Simulation summary

compound  case  functional  remark  result
bare TiN(100) surface  ordered monolayer of the thiol C18H38S (R-SH → RS* + ½ H2, R = octadecyl)  optB88-vdW on rev-vdW-DF2 geometries  not checked against measurements; a small difference, which magnifies errors  grafting energy per additional molecule between grafting densities of 3.20 and 3.74 nm⁻² (negative = favourable) -2.9 eV; grafting energy per additional molecule between grafting densities of 3.74 and 4.48 nm⁻² (negative = favourable) -4.0 eV
W(110) (clean surface)  ordered monolayer of the carboxylic acid C3H6O2 (R-COOH → RCOO* + ½ H2, R = ethyl)  BEEF-vdW on rev-vdW-DF2 geometries  not checked against measurements; a small difference, which magnifies errors  grafting energy per additional molecule between grafting densities of 4.04 and 4.72 nm⁻² (negative = favourable) -2.6 eV
clean (-111) surface of monoclinic ZrO2  ordered monolayer of the thiol C12H10S (R-SH → RS* + H*, R = biphenyl-4-yl, H* on a surface anion)  BEEF-vdW on rev-vdW-DF2 geometries  not checked against measurements; a small difference, which magnifies errors; at one density or more, protons moved, so the layer isn't quite the equation's product  grafting energy per additional molecule between grafting densities of 2.25 and 4.51 nm⁻² (negative = favourable) -0.4 eV
Cu(111) (clean surface)  ordered monolayer of the thiol C12H26S (R-SH → RS* + ½ H2, R = dodecyl)  BEEF-vdW on rev-vdW-DF2 geometries  not checked against measurements; without the metal adatoms that real thiolates bind; a small difference, which magnifies errors  grafting energy per additional molecule between grafting densities of 3.64 and 4.55 nm⁻² (negative = favourable) -2.0 eV; grafting energy per additional molecule between grafting densities of 4.55 and 5.21 nm⁻² (negative = favourable) 0.1 eV
bare (101) surface of anatase TiO2  ordered monolayer of the phosphonic acid C11H25O3P (R-PO(OH)2 → RPO3H* + H*, R = undecyl, H* on a surface anion)  r²SCAN+rVV10 on rev-vdW-DF2 geometries  not checked against measurements; a small difference, which magnifies errors  grafting energy per additional molecule between grafting densities of 2.58 and 3.45 nm⁻² (negative = favourable) -2.8 eV
bare (0001) face of ruthenium  inhibitor layer of trimethylamine (bound by NMe3 → C3H8N* + ½ H2), in-plane cell area 1.57 nm²  optB88-vdW//r²SCAN+rVV10  r2SCAN+rVV10 missed its lab check on layers' densities and losses; its electronic state is in doubt  ΔE_rxn per added molecule, 3.2 → 3.8 nm⁻² 0.47 eV
bare α-Al2O3(0001)  ordered monolayer of the phosphonic acid C18H39O3P (R-PO(OH)2 → RPO3H* + H*, R = octadecyl, H* on a surface anion)  optB88-vdW on rev-vdW-DF2 geometries  not checked against measurements; a small difference, which magnifies errors; at one density or more, protons moved, so the layer isn't quite the equation's product; at one density or more, includes a rearrangement of the surface  grafting energy per additional molecule between grafting densities of 2.56 and 3.41 nm⁻² (negative = favourable) -3.8 eV; grafting energy per additional molecule between grafting densities of 3.41 and 5.11 nm⁻² (negative = favourable) -5.2 eV
clean (-111) surface of monoclinic HfO2  ordered monolayer of the alcohol C18H38O (R-OH → RO* + H*, R = octadecyl, H* on a surface anion)  BEEF-vdW on rev-vdW-DF2 geometries  not checked against measurements; a small difference, which magnifies errors; at one density or more, protons moved, so the layer isn't quite the equation's product  grafting energy per additional molecule between grafting densities of 2.29 and 4.58 nm⁻² (negative = favourable) -1.3 eV
bare Cu2O(111)  ordered monolayer of the alcohol C8H18O (R-OH → RO* + H*, R = octyl, H* on a surface anion)  BEEF-vdW on rev-vdW-DF2 geometries  not checked against measurements; a non-stoichiometric surface may be more stable; a small difference, which magnifies errors; at one density or more, not every molecule is bonded to the surface; at one density or more, protons moved, so the layer isn't quite the equation's product; at one density or more, includes a rearrangement of the surface  grafting energy per additional molecule between grafting densities of 3.23 and 4.84 nm⁻² (negative = favourable) -1.0 eV
bare Mo(110)  inhibitor layer of (dimethylamino)trimethylsilane (bound by SiMe3(NMe2) → SiC5H14N* + ½ H2), 1.54 nm² cell  RPBE//r²SCAN+rVV10  r2SCAN+rVV10 missed its lab check on layers' densities and losses  ΔE_rxn per added molecule, 0 → 0.7 nm⁻² 0.32 eV; ΔE_rxn per added molecule, 0.7 → 1.3 nm⁻² 0.72 eV; ΔE_rxn per added molecule, 1.3 → 2 nm⁻² 0.80 eV; ΔE_rxn per added molecule, 2 → 2.6 nm⁻² 2.22 eV
dried amorphous SiO2, with strained, exposed Si and 1.4 free OH per nm²  inhibitor layer of butanethiol (bound by BuSH → C4H9S* + H*, opening a bond of the surface), 1.45 nm² cell  ωB97M-V//r²SCAN+rVV10  r2SCAN+rVV10 missed its lab check on layers' densities and losses; one more molecule would fit; one patch of a glass that a learned potential made; sensitive to the site; the slab has a lower form  ΔE_rxn per added molecule, 0 → 0.7 nm⁻² -2.71 eV; ΔE_rxn per added molecule, 0.7 → 1.4 nm⁻² -1.30 eV
amorphous WO3 with 4.1 OH per nm² (a model of tungsten's native oxide)  inhibitor layer of trimethoxy(propyl)silane (bound by Si(nPr)(OMe)3 + H* → SiC5H13O2* + CH4O), 1.46 nm² cell  optB88-vdW//r²SCAN+rVV10  r2SCAN+rVV10 missed its lab check on layers' densities and losses; one patch of a glass that a learned potential made  ΔE_rxn per added molecule, 0 → 0.7 nm⁻² -1.08 eV; ΔE_rxn per added molecule, 0.7 → 1.4 nm⁻² -0.80 eV; ΔE_rxn per added molecule, 1.4 → 2 nm⁻² -0.91 eV; ΔE_rxn per added molecule, 2 → 2.7 nm⁻² 0.11 eV
β-Si3N4(0001) substrate with 6.0 OH sites/nm² and 6.0 NH sites/nm²  ordered monolayer of the silanetriol C18H40O3Si (O-H* + R-Si(OH)3 → O-Si(OH)2R* + H2O, R = octadecyl)  r²SCAN+rVV10 on rev-vdW-DF2 geometries  not checked against measurements; the silanes aren't cross-linked; a small difference, which magnifies errors  grafting energy per additional molecule between grafting densities of 2.00 and 4.00 nm⁻² (negative = favourable) -1.5 eV
dimerized Si(100)-(2×1) surface saturated with one Cl atom per dimer atom  inhibitor layer of butanethiol (bound by BuSH + Cl* → C4H9S* + HCl), in-plane cell area 1.18 nm²  rev-vdW-DF2//r²SCAN+rVV10  r2SCAN+rVV10 missed its lab check on layers' densities and losses; the full layer is unfavourable at 200 °C and 100 Pa; this layer may not form  ΔE_rxn per added molecule, 5.9 → 6.8 nm⁻² 0.24 eV